Calculated properties

| compound | symmetry | system | theory | remark | result |
|---|---|---|---|---|---|
| a-InGaZnO4 functionalized with OH at 6.9 groups/nm² | - | surface O atom (bonded to H, Zn and Ga; donating an H bond to Br; 0.5 Å below the adsorbate-free surface's top heavy atom) beside reacted HBr (split into Br (on Ga) and H (on O)), θ = 0.86 nm⁻² | r2SCAN+rVV10 | one small patch, and a learned potential made the glass; the surface is metastable, as it has a lower form; other products may be lower | bonded O–H distance 0.97 Å; bonded O–Zn distance 1.91 Å; bonded O–Ga distance 1.94 Å; donated H-bond length (H···Br) 2.47 Å |
| the gas-phase reaction Hf(CH3O)3Cp + Si(OH)(NH2)3 → Hf(OSi(NH2)3)(CH3O)3 + CpH | - | second reactant: a molecular model of a silanol on nitride; surface modeled: silicon nitride | ωB97M-V//ωB97X-D3(BJ) | not checked against measurements; the new group bends back onto the metal, which a surface may not allow | ΔH of reaction at 298 K -22.0 kJ mol⁻¹; molar Gibbs energy change on reaction at 100 °C and a pressure of 1 bar -15.8 kJ mol⁻¹; molar Gibbs energy change on reaction at 200 °C and a pressure of 1 bar -13.5 kJ mol⁻¹; molar Gibbs energy change on reaction at 300 °C and a pressure of 1 bar -11.0 kJ mol⁻¹; molar Gibbs energy change on reaction at 400 °C and a pressure of 1 bar -8.4 kJ mol⁻¹ |
| ligand loss from Mo(N(CH3)2)4* to give Mo(N(CH3)2)3* and N(CH3)2* on silicon-terminated Mo3Si(110) | - | - | harmonic transition-state theory on rev-vdW-DF2 | this method missed its lab check on barriers; an adsorbed state has a lower form, perhaps behind a barrier; no saddle was found on the path | log10 of the forward rate constant in s⁻¹ at 200 °C 10.7; log10 of the forward rate constant in s⁻¹ at 300 °C 11.2; log10 of the forward rate constant in s⁻¹ at 400 °C 11.6 |
| clean tungsten (110) surface | - | reaction ZrCl4 → ZrCl3* + Cl* at a full inhibitor layer of (dimethylamino)trimethylsilane (bound by SiMe3(NMe2) → SiC5H14N* + ½ H2; 2.0 per nm²), 1.48 nm² surface unit cell | r2SCAN+rVV10 | an unconfirmed saddle; the inhibitors move aside, over an unknown barrier | QTAIM charge of the reacting Zr atom at the transition state 1.73 e; QTAIM charge of the reacting Cl atom at the transition state -0.69 e |
| interstitial C at the metastable form of the coincidence interface of tetragonal MoSi2(110) with O-terminated α-quartz SiO2(0001) | - | one solute atom per 1.59 nm², with SiO2 strained 4.4% and 4% to fit a 9:7 surface-cell match at 19° rotation | r²SCAN | not checked against measurements; an idealized interface, with no sites tried inside the SiO2; the partner has distorted; the clean interface may be only metastable; may not be fully relaxed; the host has moments that may be an artifact | energy of the solute at its most stable segregation site minus that at an interstitial site in bulk MoSi2 -4.72 eV |
| the reaction Al(C2H5)(Cp)* → Al(C2H5)* + (Cp)* on Al/Ni-terminated NiAl(110) | - | - | harmonic transition-state theory on r2SCAN+rVV10//rev-vdW-DF2 | the same calculation in rev-vdW-DF2 missed its lab check on barriers; no saddle was found on the path | log10 of the forward rate constant in s⁻¹ at 200 °C 11.1; log10 of the forward rate constant in s⁻¹ at 300 °C 11.5; log10 of the forward rate constant in s⁻¹ at 400 °C 11.7; log10 of the reverse reaction rate per site in s⁻¹ at unit coverages and 300 °C 9.3 |
| regular Al-O bond near the interface of Al2O3 on cation-terminated In0.5Ga0.5As(001) | - | 1.3 Å into the amorphous Al2O3 from interface 1, the upper cation-terminated (001) face of In0.5Ga0.5As against Al2O3, total charge 0, reaction: among the atoms of Al-O + H2, a step that breaks Ga-O, O-Al, O-Al and H-H and forms Ga-H, In-O and O-H | r2SCAN + transition-state theory with a kT/h prefactor | one path at one site in one model; a more direct path may be much lower; not checked against measurements | common logarithm of the zero-point-corrected back-reaction rate in s⁻¹ at 125 °C 1.3; common logarithm of the zero-point-corrected back-reaction rate in s⁻¹ at 400 °C 6.3 |
| amorphous In-Ga oxide (In:Ga = 1:5) | - | O atom (bonded to 3 Ga at 1.87 to 1.98 Å) (the higher in coupling of 2 such), defect-free, quenched sample 1 | r2SCAN with semicore states | such values missed their lab check; a learned potential made the glass | ¹⁷O quadrupolar coupling constant C_Q 7.12 MHz |
| SiCl4 adsorbed at the a-Si3N4 surface with 4.3 nm⁻² F and 4.3 nm⁻² NH | - | associative (non-dissociative) adsorption at 0.86 nm⁻² | HSE06-D3//r2SCAN+rVV10 | not checked against measurements; one small patch, and a learned potential made the glass; the surface is metastable, as it has a lower form | electronic adsorption energy ΔE_ads, exothermic negative -0.60 eV |
| adsorbed C2H2 on Mo(110) | - | - | r2SCAN+rVV10//rev-vdW-DF2 | the same calculation in rev-vdW-DF2 missed its lab check on binding energies | harmonic-oscillator adsorption free energy at 10 Pa, 200 °C -3.22 eV; harmonic-oscillator adsorption free energy at 10 Pa, 300 °C -2.96 eV; harmonic-oscillator adsorption free energy at 10 Pa, 400 °C -2.70 eV |
| non-crystalline LaAlO3 | - | reaction La-O + NH3 → La-NH2 + H-O of one molecule with one La-O bond, for one 2.33 Å La–O linkage taken as typical, its attacked La having 7 bonds to O and its outgoing O having 1 to Al and 2 to La, at 98° and 131° to the linkage | r2SCAN on r2SCAN+rVV10 geometries | the same calculation in r2SCAN+rVV10 missed its lab check on reaction energies; a learned potential made the glass; other bonds change too; the search is unsure in glasses with a metal | reaction energy relative to the gas-phase molecule and the pristine glass (negative = exothermic) 1.56 eV |
| surface reaction acac(ads) + O(ads) → CH3C(O)CHC(CH2)O(ads) + OH(ads) on Ru(10-15) | - | acac: acetylacetonate | harmonic transition-state theory on r2SCAN+rVV10//rev-vdW-DF2 | the same calculation in rev-vdW-DF2 missed its lab check on barriers | common logarithm of the rate constant of the forward reaction in s⁻¹ per site, at 200 °C and unit coverages -1.6; common logarithm of the rate constant of the forward reaction in s⁻¹ per site, at 300 °C and unit coverages 0.8; common logarithm of the rate constant of the forward reaction in s⁻¹ per site, at 400 °C and unit coverages 2.6; log10 of the reverse reaction rate per site in s⁻¹ at unit coverages and 300 °C 0.8 |
| CH3CH2I adsorbed on Rh(111) | - | - | rev-vdW-DF2 | this method missed its lab check on binding energies | harmonic-oscillator adsorption free energy at 10 Pa, 200 °C -0.12 eV; harmonic-oscillator adsorption free energy at 10 Pa, 300 °C 0.12 eV; harmonic-oscillator adsorption free energy at 10 Pa, 400 °C 0.36 eV |
| tantalum(V) nitride (Ta3N5) | Cmcm | interstitial Na | HSE | a lower state may be missing; this method missed its lab check | highest thermodynamically stable charge state 1 e; lowest charge state that is stable 0.00 e |
| unsupported (001) nanosheet of 6 cation layers taken from the θ polymorph of Al2O3 (C2/m) | - | hkl for a 11.8 × 2.9 × 5.6 Å cell, ε_biax = +2%, bare | HSE06 on r2SCAN+rVV10 geometries | not checked against measurements | specific surface energy (mean of both faces, relative to the equally strained crystal) 1.6 J/m2; energy relative to the bulk α (corundum, R-3c) phase without strain 367.3 meV per cation; energy of the equally strained crystal that it was cut from relative to the bulk α (corundum, R-3c) phase without strain 64.6 meV per cation; absolute vacuum-level difference between the two surfaces 0.00 eV |
| reaction Si3H8* + Cl* → SiH3SiH2SiH2* + HCl* on the Ni/Si-terminated NiSi(111) surface | - | - | harmonic transition-state theory on RPBE//rev-vdW-DF2 | - | common logarithm of the rate constant of the forward reaction in s⁻¹ per site, at 200 °C and unit coverages -2.0; common logarithm of the rate constant of the forward reaction in s⁻¹ per site, at 300 °C and unit coverages 0.4; common logarithm of the rate constant of the forward reaction in s⁻¹ per site, at 400 °C and unit coverages 2.1; log10 of the reverse reaction rate per site in s⁻¹ at unit coverages and 300 °C 6.5 |
| CuAl2 | I4/mcm | Rh on Cu's site, rich limits set by the pure elements or spontaneous vacancies, ignoring other compounds | RPBE on r2SCAN geometries | not checked against measurements | defect formation energy of dissolved Rh, Cu-rich chemical potentials, bulk Rh reference -1.57 eV; defect formation energy of dissolved Rh, Al-rich chemical potentials, bulk Rh reference -2.02 eV |
| gaseous Si(vinyl)4 | - | name: tetravinylsilane | binary-encounter-Bethe (BEB) theory on Hartree-Fock orbitals with an ωB97M-V threshold | not checked against measurements | peak value of the total electron ionisation cross-section Q_ion 22.2 Å²; E(σ_max) for electron-impact ionization 71 eV |
| gas-phase dissociative ionization e⁻ + HfF2(NMe2)2 → HfF(NMe2)2 + F⁺ + 2 e⁻ | - | - | ωB97M-V//ωB97X-D3(BJ) | not checked against measurements | 0 K thermochemical limit for the reaction 24.44 eV |
| an isolated pair of neutral Ca and Cr atoms | - | lowest electronic state found, spin-unrestricted | scalar-relativistic PBE0 | unlike r2SCAN's | net number of unpaired electrons at 1.1 Å 2; net number of unpaired electrons at 1.2 Å 2; net number of unpaired electrons at 1.3 Å 2; net number of unpaired electrons at 1.4 Å 2; net number of unpaired electrons at 1.5 Å 2 |
| gas-phase dissociation GeH3(SMe)⁻ → GeH2(SMe)⁻ + H | - | - | ωB97M-V//ωB97X-D3(BJ) | not checked against measurements; the ion is at best metastable | energy change on dissociation at 0 K 1.11 eV |
| F-terminated Si(100)-(2×1), one F per dimer atom | - | etch step F2(g) → F (on a further Si) + F (on a further Si and a further Si), with the surface's Si-Si parted (the first reaction of F2 near the Si-Si back bond of (*Si)SiF3; once the site has reacted with 2 F2), surface unit cell of 1.18 nm² | rev-vdW-DF2//r2SCAN+rVV10 | not checked against measurements | E_ads before reaction (negative = bound) -0.10 eV; reaction energy ΔE_r from the isolated reactants to the product -5.53 eV |
| GaN(0001) (0.75 ML OH and 0.25 ML H2O filling the Ga top sites) + 3.8 HCl adsorbed per nm² | - | surface unit cell of 1.05 nm² | r2SCAN+rVV10 | a rebuilt layer, which a real surface needn't reach; from a provisional projection; the polar slab has an unscreened field; the starting surface has a lower form | back-bond strength as mean ICOHP before modification, N–Ga bonds that stay intact at surface N bonding to 1 added H -5.75 eV; final-state average ICOHP of the unbroken back bonds to Ga of surface N atoms having 1 added H neighbors -5.64 eV |
| surface reaction CN(a) → C(a) + N(a) on the Cu(111) facet | - | - | harmonic transition-state theory on optB88-vdW//rev-vdW-DF2 | the same calculation in rev-vdW-DF2 missed its lab check on barriers; the surface itself rearranges | log10 of the forward rate constant in s⁻¹ at 200 °C -29.9; log10 of the forward rate constant in s⁻¹ at 300 °C -22.7; log10 of the forward rate constant in s⁻¹ at 400 °C -17.7 |
| NCO → CN + O (gas phase) | - | parent molecule: the neutral radical of the isocyanato ligand | ωB97M-V//ωB97X-D3(BJ) | not checked against measurements; unsure, as CCSD(T) disagrees | energy required to break the bond at T = 0 K 6.16 eV |
| Al(CH3CH(CH2)CH3)F2* decomposition to Al(CH3CH(CH2)CH3)F* + F* over the Al/Co-terminated (110) surface of CoAl | - | - | r2SCAN+rVV10//rev-vdW-DF2 | this method puts whole depositions too far uphill; the slab's lower magnetic state isn't used | surface reaction energy ΔE, each adsorbate in its own cell 0.56 eV |
| Mo in place of one Pt atom 4.6 Å below the Pt(111) surface | - | - | r2SCAN+rVV10 on rescaled rev-vdW-DF2 geometries | the same calculation in rev-vdW-DF2 missed its lab check on pure metals | substitution energy of Mo for Pt relative to bulk Mo and bulk Pt -1.90 eV |
| aluminum (Al) | Fm-3m | (111) cleavage with Zn replacing Al atoms at the fracture plane, Zn coverage 3.63 atoms nm⁻² or 1 per 4 primitive 1×1 cells, no net cell charge, cleavage through a 2.30 Å interlayer gap | PBEsol on rescaled r2SCAN geometries | the same calculation in r2SCAN missed its lab check | change in relaxed cleavage energy per zinc atom (energy of segregation from the crystal to the cleaved surface, negative means embrittlement) -0.06 eV; change in relaxed work of separation ΔW_sep/W_sep,0 relative to the pure crystal -1.9 % |
| gas-phase ion-pair formation e⁻ + nBuSH → nPr⁺ (rearranged) + CH2SH⁻ + e⁻ | - | parent molecule: 1-butanethiol | r2SCAN-D4//ωB97X-D3(BJ) | not checked against measurements | 0 K thermochemical limit for the reaction 9.94 eV |
| hydrogen-passivated silicon (001) 2×1 surface with one buried Ge atom just under the reaction site | - | reaction Ge2H6(g) + H* → GeH3* + GeH4(g) (exchange with a surface group; the molecule's Ge atom gives one of its own H atoms to the leaving group, and takes the surface's) at a surface Si atom, surface cell area 2.36 nm² | r2SCAN+rVV10 | - | Ge-Si bond length of the newly formed bond in the product 2.37 Å; Ge-H bond length of the newly formed bond in the product 1.53 Å |
| amorphous InGaZnO_x (In/Ga/Zn molar ratio 2/1/2) | - | O atom (bonded to 3 In and 1 Zn; 3.97 Å from the defect) at interstitial H (charge -1; as a hydroxyl; nearest metals Ga at 2.4 Å, Zn at 2.4 Å, Zn at 2.6 Å, Zn at 2.7 Å and Zn at 2.9 Å) | LAK on r2SCAN geometries | such values missed their lab check; a learned potential made the glass; metals trap two of the electrons, and in HSE06 such forms are almost never as stable as charge +1; includes a lasting rearrangement of the glass | ¹⁷O quadrupolar coupling constant C_Q -2.11 MHz |
| SrTiO3 (perovskite, 4 f.u. cell, 1 Ba in place of Sr) | - | (001) film at 0% biaxial strain, space group Pm, pseudocubic axes a ≤ b, single domain at 0 K and fixed strain | r2SCAN+rVV10 with PBEsol's Born charges and ε∞ | this method missed its lab check; for one orientation of the dopants; seems to include a switch that may be irreversible; the cell is polar, so this may be a frozen ferroelectric's response; omits the quantum motion that keeps real SrTiO3 non-polar | out-of-plane dielectric constant between fields of ±1 MV/cm 253; out-of-plane induced polarization at 1 MV/cm (stiffer sense) 10.14 μC/cm²; ESD (1 MV/cm, field normal to film, stiffer sense) 4.12 J/cm³ |